Calculated properties

the O-site N dopant in amorphous InGaZnO (In/Ga/Zn = 5/1/6) (threefold O site in the pristine host, with Ga at 1.82 Å, Zn at 1.85 Å and In at 2.06 Å) was studied in HISS (remark: a learned potential made the glass; not checked against measurements, and a related check on crystals missed; one site in one model), where its (+1/−1) level's depth below the conduction band minimum equals 1.01 eV.
Within DFT-HSE06, Cl on N's site beside Cl on N's site in free-standing monolayer h-BN (remark: the conduction band edge is a weakly bound state; such values missed their lab check) is found to have a (+1/0) level's depth below the conduction band minimum of 5.75 eV.
O_i defect in amorphous In-Zn oxide, cation ratio In:Zn = 5:1 (at a site where it relaxes in charge state 0 to a peroxide ion, with O–In bonds of 2.12 and 2.19 Å on one O and 2.18 and 2.42 Å on the other) was studied in DFT-r2SCAN (remark: a learned potential made the glass; not checked against measurements, and a related check on crystals missed; the RPA puts such levels lower in energy; one site in one model), where its (0/−2) level's depth below the conduction band minimum equals 0.25 eV.
The Hf$_{As}$ defect in monoclinic diarsenic triselenide (space group P2$_{1}$/c) (4e position, CN = 3 (Se), average neighbour distance 2.42 Å) was studied in DD-RSH-CAM (remark: spin-orbit coupling matters here, and is left out; less sure for a partly filled d or f shell; a charge may not be stable; this method missed its lab check), where its (−1/−2) level's depth below the conduction band minimum equals 0.27 eV.
The Rh$_{Mo}$ defect in 2H-moly disulfide (space group P6$_{3}$/mmc) was studied in DD-RSH-CAM (remark: less sure for a partly filled d or f shell), where its (0/−1) level's depth below the conduction band minimum equals 0.70 eV.
Within DD-RSH-CAM, the Cr$_{Si}$ defect in tetragonal GeSi$_{3}$ (space group P-4m2) (ordered alloy, Wyckoff 2g, site coordination 2 Si + 2 Ge, d$_{avg}$ = 2.38 Å) (remark: less sure for a partly filled d or f shell; this method missed its lab check) is found to have a (0/−1) level's depth below the conduction band minimum of 0.22 eV.
Within DD-PBE0, an O$_{2}$_i molecule in a-In-Ga-Zn-O at an In:Ga:Zn atomic ratio of 2:1:3 (at a site beside a void where it rests at charge 0 as a triplet O2 molecule, with O bonded to Zn at 2.36 Å, Zn at 2.43 Å, and O bonded to Zn at 2.20 Å) (remark: a learned potential made the glass; not checked against measurements, and a related check on crystals missed; one site in one model; includes a lasting rearrangement of the glass) is found to have a (−1/−2) level's depth below the conduction band minimum of 1.44 eV.
The Zr$_{Ge}$ defect in α-germanium(II) selenide was studied in DD-RSH-CAM (remark: a less sure level; less sure for a partly filled d or f shell), where its (+1/0) level's depth below the conduction band minimum equals 0.10 eV.